Calculated properties

compound; space group; case; method; energy in LDA above the mixture of its competing phases [meV per atom]
LiCaRhCl6; P-31c; compare: mixture; LDA against the same mixture; 40
Cs2Ce(PO4)2; P-3m1; compare: mixture; LDA against the same mixture; -19
CaSm4Ni2B6; R-3m; compare: mixture; LDA against the same mixture; 19
Lu3Pt5Al6; Immm; compare: mixture; LDA against the same mixture; -9
KCN; R3m; compare: mixture; LDA against the same mixture; 298
Cs2PdBr3Cl; Amm2; compare: mixture; LDA against the same mixture; 27
shandite-type Ni3Pb2Se2; R-3m; compare: mixture; LDA against the same mixture; 31
CrB3P5; P3m1; compare: mixture; LDA against the same mixture; 37